C8H24As6BiN2RbS12 (R-3, rhombohedral) was studied in r²SCAN shifted to the HSE06 gap + spin-orbit coupling, where its onset of direct absorption at 1 per μm equals 2.76 eV, its calculated onset above band gap equals 0.21 eV, its onset of direct absorption at 10 per μm equals 2.76 eV, its direct absorption at 589 nm equals 0.00 per μm and its efficiency of an ideal solar cell 0.5 μm thick by direct absorption equals 7.0 %.
Cs2ThBr2Cl4 (C2/m, monoclinic) was studied in HSE06 hybrid DFT, where its calculated band gap equals 5.8 eV.
LiTlNpF6 (P-31c) was studied in r²SCAN+U, where its nearest neighbours (Li–F) equals 2.06 Å, its nearest neighbours (Np–F) equals 2.17 Å and its nearest neighbours (Tl–F) equals 2.80 Å.
AuIrF6 (P-1) was studied in r²SCAN+rVV10, where its volume equals 14 Å³/atom.
Tm(SeO3)F (P21/c, monoclinic) was studied in HSE06 hybrid DFT (remark: 4f levels left out), where its calculated band gap equals 5.9 eV.
Within r²SCAN+rVV10, Ba2La2Bi2P (I4/mmm, tetragonal) is found to have a nearest neighbours (La–P) of 2.77 Å, a nearest neighbours (Ba–P) of 3.16 Å and a nearest neighbours (Ba–Bi) of 3.58 Å.
Sr2Pd3As3 (Immm, orthorhombic) was studied in r2SCAN meta-GGA, where its unscreened plasma energy of free electrons equals 3.31 eV, its least unscreened plasma energy over polarisations equals 2.59 eV, its lowest plasmon equals 13.71 eV, its sunlight absorbed by an opaque piece equals 53 %, its daylight through a 10 nm film equals 41 % and its width of hyperbolic range equals 0.00 eV.
Within r²SCAN+rVV10, Ca2BiSb2 (P4/mbm) is found to have a reflectance (450 nm) of 51 %, a reflectance (550 nm) of 52 %, a reflectance (633 nm) of 49 % and a reflectance (650 nm) of 48 %.
Within r2SCAN meta-GGA, Ca2AlSi (Amm2, orthorhombic) is found to have a width of hyperbolic range of 0.34 eV and a mean interband ε2 from 800 to 2500 nm of 8.5.
Ba5O4(OH)2 (P-3m1, trigonal) was studied in r²SCAN+rVV10 shifted to the HSE06 gap, where its onset of direct absorption at 1 per μm equals 3.87 eV, its calculated onset above band gap equals 0.21 eV, its onset of direct absorption at 10 per μm equals 4.97 eV, its direct absorption at 589 nm equals 0.00 per μm and its efficiency of an ideal solar cell 0.5 μm thick by direct absorption equals 0.1 %.
Within r²SCAN shifted to the HSE06 gap, RbIF6 (R-3, rhombohedral) is found to have an onset of direct absorption at 1 per μm of 5.26 eV, a calculated onset above band gap of 0.05 eV, an onset of direct absorption at 10 per μm of 5.26 eV, a direct absorption at 589 nm of 0.00 per μm and an efficiency of an ideal solar cell 0.5 μm thick by direct absorption of 0.0 %.
Li3BaMnN3 (R-3, rhombohedral) was studied in r2SCAN meta-GGA, where its nearest neighbours (Mn–N) equals 1.76 Å, its nearest neighbours (Li–N) equals 2.11 Å and its nearest neighbours (Ba–N) equals 2.75 Å.
LiAc2IrO6 (R-3, rhombohedral) was studied in r²SCAN shifted to the HSE06 gap, where its refractive index at 589 nm (across c) equals 0.17 and its refractive index at 589 nm (along c) equals 0.07.
GdYS3 (Pnma) was studied in r2SCAN meta-GGA, where its electron effective mass equals 0.44 m_e.
Within r²SCAN+rVV10, Rb2TeS2 (Cmc21, orthorhombic) is found to have a mean Bader basin volume (Rb) of 27.8 Å³, a mean Bader basin volume (Te) of 35.0 Å³ and a mean Bader basin volume (S) of 33.9 Å³.
Tl2In3At5 (C2/m, monoclinic) was studied in r²SCAN+rVV10, where its energy above hull equals 38 meV/atom, its density equals 6.96 g/cm³ and its formation energy with spin-orbit coupling equals -0.325 eV/atom.
Within HSE06 hybrid DFT, Ca3N2 (calcium nitride) (Pbcn, orthorhombic) is found to have a calculated band gap of 2.3 eV. Experimentally, Ca3N2 (α, anti-bixbyite, Ia-3) has a band gap of 1.55 eV.
Within r2SCAN meta-GGA, La3Ag (Imm2) is found to have a volume of 32 Å³/atom.
Within r2SCAN meta-GGA, Cs2AlP3O10 (P21/c) is found to have an energy above hull of 0.0 meV/atom, a cohesive energy of 5.35 eV/atom and a density of 3.46 g/cm³.
Within r2SCAN meta-GGA, MgZrCo (Cmcm, orthorhombic) is found to have a nearest neighbours (Mg–Co) of 2.59 Å and a nearest neighbours (Zr–Co) of 2.64 Å.
Zr2CoIr (Amm2, orthorhombic) was studied in r2SCAN meta-GGA, where its field gradient Vzz (Co) equals 3.64 ×10²¹ V/m², its field gradient's asymmetry (Co) equals 0.43, its quadrupole coupling size (Co) equals 37.0 MHz and its highest NQR line (Co) equals 7.78 MHz.
Within r2SCAN meta-GGA, FeCo2B (Pnma, orthorhombic) is found to have a states at the Fermi level per eV per atom of its element (Fe 3d) of 0.50, a states at the Fermi level per eV per atom of its element (Co 3d) of 0.76 and a states at the Fermi level per eV per atom of its element (B 2p) of 0.17.
Within r²SCAN+U, Cs2MnCr3F12 (R-3m) is found to have a magnetic moment of 0.3 μB/atom.
Within r2SCAN meta-GGA, Y3Pd2Sn4 (C2/m) is found to have a resistivity times mean free path along worst axis of 28.8 ×10⁻¹⁶ Ω m².
Within r²SCAN+rVV10 shifted to the HSE06 gap, CsLi2AcSb2 (P-3m1, trigonal) is found to have a calculated onset above band gap of 0.51 eV, an onset of direct absorption at 10 per μm of 1.97 eV, a direct absorption at 589 nm of 22 per μm and an efficiency of an ideal solar cell 0.5 μm thick by direct absorption of 18.2 %.
NdMnPO (P4/nmm, tetragonal) was studied in r2SCAN meta-GGA, where its elastic constant (C11) equals 178 GPa, its elastic constant (C12) equals 43.2 GPa, its elastic constant (C13) equals 48.2 GPa, its elastic constant (C33) equals 110 GPa, its elastic constant (C44) equals 33.9 GPa and its elastic constant (C66) equals 63.1 GPa.
TaWPd6 (Pmm2) was studied in r2SCAN meta-GGA, where its reflectance (450 nm) equals 58 %, its reflectance (550 nm) equals 58 %, its reflectance (633 nm) equals 57 % and its reflectance (650 nm) equals 58 %.
Within r²SCAN+U+rVV10, CsMnSbCl6 (P312, trigonal) is found to have a Curie Weiss temperature of -1.6 K.
Tl2ZnBr3Cl (P21/m) was studied in r²SCAN shifted to the HSE06 gap + spin-orbit coupling, where its refractive index at 589 nm (along b) equals 2.11, its refractive index at 589 nm (nearly perpendicular to the bc plane) equals 2.12 and its refractive index at 589 nm (at 4° from c) equals 2.21.
Au7Ga3Sn (C2/m, monoclinic) was studied in r2SCAN meta-GGA, where its electrons per atom (filled shells, Sn 5s) equals 1.8, its band centre from the Fermi level (filled shells, Sn 5s) equals -6.85 eV, its electrons per atom (filled shells, Sn 5p) equals 2.5 and its band centre from the Fermi level (filled shells, Sn 5p) equals -3.47 eV.
YPd4Sn3 (Pm, monoclinic) was studied in r2SCAN meta-GGA, where its shear modulus equals 30.4 GPa, its Young's modulus equals 83.7 GPa, its Poisson ratio equals 0.38, its density equals 9.32 g/cm³, its hydrostatic bulk modulus equals 111 GPa and its universal anisotropy index equals 0.53.
Nb2V5W4 (P-1, triclinic) was studied in r2SCAN meta-GGA, where its colour CIELAB (L*) equals 80, its colour CIELAB (a*) equals 0.00, its colour CIELAB (b*) equals 2 and its colour CIELAB (C*) equals 2.